rock-salt HfN, isolated Pt solute atom by r2SCAN (remark: it replaces N) → solution energy referenced to the solute chemical potential at saturation 4.76 eV, solute-induced volume change 18.1 Å³ per solute atom